Simulation summary

compound & space group & system & theory & result \\
\hline
MnP-type NiGe & - & +3% uniaxial strain along [010] & PBEsol & DOS within ~0.2 eV of E_F 0.302 states/eV per atom; axial stress under uniaxial loading (tensile positive) 3.210 GPa \\
PtFe2 & Fm-3m, No. 225 & - & r2SCAN & DOS within ~0.2 eV of E_F 0.755 states/eV per atom; average band velocity magnitude at E_F 3.419 10⁵ m/s; spin polarization around the Fermi energy -68.90 %; maximum local spin moment 3.390 μB \\
Sc2Se & I4/mmm, No. 139 & - & r2SCAN+SOC & DOS within ~0.2 eV of E_F 0.754 states/eV per atom \\
marcasite FeTe2 & Pnnm, No. 58 & - & LDA & DOS within ~0.2 eV of E_F 0.122 states/eV per atom \\
Ta2VMo2 & R-3m & - & SCAN+rVV10 & DOS within ~0.2 eV of E_F 0.749 states/eV per atom \\
K2SrIn & P4/mmm, No. 123 & - & HISS+SOC & DOS within ~0.2 eV of E_F 0.974 states/eV per atom \\
TiNbZn2 & P4/mmm, No. 123 & -2% uniaxial strain along [100] & OFR2 & DOS within ~0.2 eV of E_F 0.659 states/eV per atom; average band velocity magnitude at E_F 3.988 10⁵ m/s; strain energy E_s 2.481 meV per atom; axial stress under uniaxial loading (tensile positive) -2.346 GPa \\
HfPdAgGa & F-43m & on the lattice of HfPdCuGa & vdW-DF2 & DOS within ~0.2 eV of E_F 0.380 states/eV per atom; average band velocity magnitude at E_F 5.556 10⁵ m/s \\
In4PN2Sb & P-4m2 & - & HSE06 & DOS within ~0.2 eV of E_F 0.198 states/eV per atom \\
PtZnIn2 & P63/mmc, No. 194 & - & r2SCAN+SOC & DOS within ~0.2 eV of E_F 0.442 states/eV per atom \\
TaZrMo4 & F-43m & - & EV93 & DOS within ~0.2 eV of E_F 0.630 states/eV per atom \\
Cu2HgGeSTe2Se & Cm, No. 8 & - & r2SCAN & DOS within ~0.2 eV of E_F 0.065 states/eV per atom \\
ZrVW2N2 & Amm2, No. 38 & - & r2SCAN+SOC & DOS within ~0.2 eV of E_F 0.556 states/eV per atom \\
BaLaCu2Sb2 & P-3m1 & - & WC & DOS within ~0.2 eV of E_F 0.588 states/eV per atom \\
Zr2TaNbGe2 & Immm, No. 71 & +1.5% biaxial strain in the (001) plane & PBEsol & DOS within ~0.2 eV of E_F 0.494 states/eV per atom; strain energy E_s 8.468 meV per atom; average in-plane normal stress (+ tensile, − compressive) 4.716 GPa \\
W2Al3 & P4/m & - & HSE06 & DOS within ~0.2 eV of E_F 0.460 states/eV per atom \\